With MACE-MPA-0 (machine-learned potential), we obtain for SnCaAg2Cl6 in #146 a volume of 27.6 Å³/atom. With GGA-PBEsol, we obtain for In3B2AsSb4 in R3m a volume of 26.2 Å³/atom. With BEEF-vdW, we obtain for AlGa2Y4 in #166 a volume of 25.5 Å³/atom. With GGA-PBEsol, we obtain for Al2B3As3Sb2 in Imm2 (at 16 GPa) a volume of 16.3 Å³/atom.